r2SCAN gives Zn4RuSc5 [P4/mmm] a Sc–Ru nearest-neighbor distance of 2.78 Å and a Sc–Zn nearest-neighbor distance of 2.87 Å.

r2SCAN gives Ni2TiZrGe4 [P4mm] a Ni–Ge nearest-neighbor distance of 2.37 Å, a Ge–Ge nearest-neighbor distance of 2.64 Å, a Ti–Ge nearest-neighbor distance of 2.73 Å and a Zr–Ge nearest-neighbor distance of 2.79 Å.